formula  system  functional  remark  result
a-WO₃ surface (4.1 OH nm⁻²) representing the native oxide of tungsten  reaction O-[C5H13O2Si]* + Ru(EtCp)2 → O-Ru(EtCp)* + [C5H13O2Si]EtCp (Ru(EtCp)2 = bis(ethylcyclopentadienyl)ruthenium) at a full inhibitor layer of trimethoxy(propyl)silane (bound by Si(nPr)(OMe)3 + H* → SiC5H13O2* + CH4O; 2.0 per nm²), less one molecule per cell,, at a gas pressure of 10 Pa, in a 1.46 nm² simulation cell  transition-state theory on rev-vdW-DF2//r²SCAN+rVV10  not checked against measurements; from a constrained structure, not a true saddle; one patch of a glass that a learned potential made; the final products' energy is unknown; with estimated vibrations  log10(r_net / s⁻¹) per site at 150 °C, competing reactions neglected -53.1; log10(r_net / s⁻¹) per site at 250 °C, competing reactions neglected -43.1; log10(r_net / s⁻¹) per site at 350 °C, competing reactions neglected -36.4
amorphous Al₂O₃ surface with an OH density of 7.2 nm⁻²  reaction O-H* + Hf(NMe2)4 → O-Hf(NMe2)3* + HNMe2 (Hf(NMe2)4 = tetrakis(dimethylamido)hafnium) at a full inhibitor layer of butylphosphonic acid (bound by BuPO3H2 + OH* → PC4H10O3* + H2O; 5.4 per nm²), at a gas pressure of 10 Pa, in a 1.11 nm² simulation cell  transition-state theory on HSE06-D3(BJ)//r²SCAN+rVV10  not checked against measurements; from a constrained structure, not a true saddle; one patch of a glass that a learned potential made; the final products' energy is unknown; the reference layer relaxed to a lower form; the slab has a lower form; with estimated vibrations  log10(r_net / s⁻¹) per site at 150 °C, competing reactions neglected -171.2; log10(r_net / s⁻¹) per site at 250 °C, competing reactions neglected -139.5; log10(r_net / s⁻¹) per site at 350 °C, competing reactions neglected -118.0
amorphous SiO₂ surface with an OH density of 4.1 nm⁻²  reaction O-H* + Ru(EtCp)2 → O-Ru(EtCp)* + EtCpH (Ru(EtCp)2 = bis(ethylcyclopentadienyl)ruthenium) at a full inhibitor layer of trimethoxy(propyl)silane (bound by Si(nPr)(OMe)3 + H* → SiC5H13O2* + CH4O; 2.8 per nm²), less one molecule per cell,, at a gas pressure of 10 Pa, in a 1.45 nm² simulation cell  transition-state theory on ωB97M-V//r²SCAN+rVV10  not checked against measurements; one patch of a glass that a learned potential made; the slab has a lower form; with estimated vibrations  log10(r_net / s⁻¹) per site at 150 °C, competing reactions neglected -24.2; log10(r_net / s⁻¹) per site at 250 °C, competing reactions neglected -20.3; log10(r_net / s⁻¹) per site at 350 °C, competing reactions neglected -17.5
bare Mo(110)  reaction SiMe2(nOct)(NMe2) → C12H28NSi* + H* (by C-H scission; SiMe2(nOct)(NMe2) = (dimethylamino)dimethyl(octyl)silane), 1.54 nm² cell, gas at 10 Pa  transition-state theory on rev-vdW-DF2//r²SCAN+rVV10  this method missed its lab check on sticking probabilities; assumes that the H is carried off; crowded by its periodic images  log10(r_net / s⁻¹) per site at 150 °C, competing reactions neglected 4.2; log10(r_net / s⁻¹) per site at 250 °C, competing reactions neglected 4.2; log10(r_net / s⁻¹) per site at 350 °C, competing reactions neglected 4.2; log10(r_net / s⁻¹) per site at 450 °C, competing reactions neglected 4.1
amorphous InGaZnO₄ surface with an OH density of 6.9 nm⁻²  reaction [C4H9S]* + MoO2Cl2 → Cl* + [C4H9S]MoO2Cl at a full inhibitor layer of butanethiol (bound by BuSH + OH* → C4H9S* + H2O; 5.2 per nm²), less one molecule per cell,, at a gas pressure of 10 Pa, in a 1.16 nm² simulation cell  transition-state theory on HSE06-D3(BJ)//r²SCAN+rVV10  not checked against measurements; an unconfirmed saddle; one patch of a glass that a learned potential made; the separated products may be too high; the slab has a lower form; with estimated vibrations  log10(r_net / s⁻¹) per site at 250 °C, competing reactions neglected 3.6; log10(r_net / s⁻¹) per site at 400 °C, competing reactions neglected 3.1; log10(r_net / s⁻¹) per site at 550 °C, competing reactions neglected 2.6
bare Cu(111)  reaction Ru(EtCp)2 → Ru(EtCp)* + EtCp* (Ru(EtCp)2 = bis(ethylcyclopentadienyl)ruthenium) at a full inhibitor layer of benzenethiol (bound by PhSH → C6H5S* + ½ H2; 5.4 per nm²), less one molecule per cell,, 1.48 nm² cell, gas at 10 Pa  transition-state theory on r²SCAN+rVV10  not checked against measurements; a surface atom is drawn up, over an unknown barrier; from a constrained structure, not a true saddle; the final products' energy is unknown; with estimated vibrations  log10(r_net / s⁻¹) per site at 150 °C, competing reactions neglected -40.5; log10(r_net / s⁻¹) per site at 250 °C, competing reactions neglected -32.9; log10(r_net / s⁻¹) per site at 350 °C, competing reactions neglected -27.6
amorphous Si₃N₄ with surface densities of 4.3 NH₂ and 4.3 NH per nm²  reaction RuO4 → RuO4* (in which the surface's Si-N bond parts) at a full inhibitor layer of butylamine (bound by BuNH2 → C4H11N*; 1.7 per nm²), at a gas pressure of 10 Pa, in a 1.16 nm² simulation cell  transition-state theory on optB88-vdW//r²SCAN+rVV10  not checked against measurements; from a constrained structure, not a true saddle; its edge-sharing tetrahedra may be unusually reactive; one patch of a glass that a learned potential made; the adsorbed precursor is ionized, so this holds only at about one per cell; the final products' energy is unknown; the slab has a lower form; with estimated vibrations  log10(r_net / s⁻¹) per site at 150 °C, competing reactions neglected -39.7; log10(r_net / s⁻¹) per site at 250 °C, competing reactions neglected -29.9; log10(r_net / s⁻¹) per site at 350 °C, competing reactions neglected -24.3
HfO₂ (amorphous, bare surface)  reaction MoO2Cl2 → MoO2Cl* + Cl*, at a gas pressure of 10 Pa, in a 1.19 nm² simulation cell  transition-state theory on optB88-vdW//r²SCAN+rVV10  r2SCAN+rVV10 missed its lab check on sticking probabilities; no saddle was found; one patch of a glass that a learned potential made; the path is probably at a poor site; the product can fall back, so it assumes a further step that takes 1 s  log10(r_net / s⁻¹) per site at 150 °C, competing reactions neglected -2.2; log10(r_net / s⁻¹) per site at 250 °C, competing reactions neglected -1.7; log10(r_net / s⁻¹) per site at 350 °C, competing reactions neglected -1.3; log10(r_net / s⁻¹) per site at 450 °C, competing reactions neglected -1.0
clean W(110) surface  reaction Ta(NMe2)5 → Ta(NMe2)4* + NMe2* (Ta(NMe2)5 = pentakis(dimethylamido)tantalum) at a full inhibitor layer of aniline (bound by aniline → C6H6N* + ½ H2; 2.0 per nm²), at a gas pressure of 10 Pa, in a 1.48 nm² simulation cell  transition-state theory on r²SCAN+rVV10  not checked against measurements; a product has no bond to the surface, and might desorb; the product can fall back, so it assumes a further step that takes 1 s; with estimated vibrations  log10(r_net / s⁻¹) per site at 150 °C, competing reactions neglected -12.0; log10(r_net / s⁻¹) per site at 250 °C, competing reactions neglected -11.5; log10(r_net / s⁻¹) per site at 350 °C, competing reactions neglected -12.4
bare TiN(100)  reaction Ru(chd)(CO)3 → C9H7O3Ru* + H* (by C-H scission, on the surface's metal atoms; Ru(chd)(CO)3 = tricarbonyl(1,3-cyclohexadiene)ruthenium), 1.16 nm² cell, gas at 10 Pa  transition-state theory on r²SCAN+rVV10  this method missed its lab check on sticking probabilities; a higher saddle may lie on the way; assumes that the H is carried off  log10(r_net / s⁻¹) per site at 150 °C, competing reactions neglected 1.1; log10(r_net / s⁻¹) per site at 250 °C, competing reactions neglected 2.5; log10(r_net / s⁻¹) per site at 350 °C, competing reactions neglected 1.8; log10(r_net / s⁻¹) per site at 450 °C, competing reactions neglected 1.4
clean Ru(0001) surface  reaction [C5H14NSi]* + SiH2(NEt2)2 → NEt2* + [C5H14NSi]SiH2(NEt2)* (SiH2(NEt2)2 = bis(diethylamino)silane) at a full inhibitor layer of (dimethylamino)trimethylsilane (bound by SiMe3(NMe2) → SiC5H14N* + ½ H2; 1.9 per nm²), at a gas pressure of 10 Pa, in a 1.57 nm² simulation cell  transition-state theory on rev-vdW-DF2//r²SCAN+rVV10  not checked against measurements; from a constrained structure, not a true saddle; the final products' energy is unknown; with estimated vibrations  log10(r_net / s⁻¹) per site at 150 °C, competing reactions neglected -39.5; log10(r_net / s⁻¹) per site at 250 °C, competing reactions neglected -32.7; log10(r_net / s⁻¹) per site at 350 °C, competing reactions neglected -28.0
Si(110):H with one Si–H bond per top-layer atom  reaction Si-H* + Si2H6 → Si-SiH2(SiH3)* + H2, at a gas pressure of 10 Pa, in a 1.25 nm² simulation cell  transition-state theory on optB88-vdW//r²SCAN+rVV10  r2SCAN+rVV10 missed its lab check on sticking probabilities; with estimated vibrations  log10(r_net / s⁻¹) per site at 150 °C, competing reactions neglected -25.5; log10(r_net / s⁻¹) per site at 250 °C, competing reactions neglected -20.3; log10(r_net / s⁻¹) per site at 350 °C, competing reactions neglected -16.8; log10(r_net / s⁻¹) per site at 450 °C, competing reactions neglected -14.3
amorphous TiO₂ surface with an OH density of 4.1 nm⁻²  reaction [C5H5N]H* + HfCl4 → [C5H5N]HfCl3* + HCl at a full inhibitor layer of pyridine (bound by pyridine + H* → C5H6N*; 1.4 per nm²), at a gas pressure of 10 Pa, in a 1.46 nm² simulation cell  transition-state theory on HSE06-D3(BJ)//r²SCAN+rVV10  not checked against measurements; a lower path may exist; an unconfirmed saddle; one patch of a glass that a learned potential made; the reference layer relaxed to a lower form; with estimated vibrations  log10(r_net / s⁻¹) per site at 150 °C, competing reactions neglected -6.9; log10(r_net / s⁻¹) per site at 250 °C, competing reactions neglected -3.0; log10(r_net / s⁻¹) per site at 350 °C, competing reactions neglected -0.6
clean Co(0001) surface  reaction [C2H5O]* + MoO2Cl2 → Cl* + [C2H5O]MoO2Cl at a full inhibitor layer of ethanol (bound by EtOH → C2H5O* + ½ H2; 5.4 per nm²), at a gas pressure of 10 Pa, in a 1.47 nm² simulation cell  transition-state theory on rev-vdW-DF2//r²SCAN+rVV10  not checked against measurements; from a constrained structure, not a true saddle; the adsorbed precursor is ionized, so this holds only at about one per cell; the separated products may be too high; the top may be a constrained point on the way into the layer; with estimated vibrations  log10(r_net / s⁻¹) per site at 250 °C, competing reactions neglected -0.8; log10(r_net / s⁻¹) per site at 400 °C, competing reactions neglected -0.6; log10(r_net / s⁻¹) per site at 550 °C, competing reactions neglected -0.4
wurtzite CoO(0001) with 5.7 bridging OH per nm² (a model of cobalt's native oxide)  reaction Ru(EtCp)2 → C14H17Ru* + H* (by C-H scission; Ru(EtCp)2 = bis(ethylcyclopentadienyl)ruthenium) at a full inhibitor layer of butanethiol (bound by BuSH + OH* → C4H9S* + H2O; 5.7 per nm²), 1.40 nm² cell, gas at 10 Pa  transition-state theory on HSE06-D3(BJ)//r²SCAN+rVV10  not checked against measurements; from a constrained structure, not a true saddle; the final products' energy is unknown; with estimated vibrations  log10(r_net / s⁻¹) per site at 150 °C, competing reactions neglected -75.9; log10(r_net / s⁻¹) per site at 250 °C, competing reactions neglected -61.6; log10(r_net / s⁻¹) per site at 350 °C, competing reactions neglected -51.9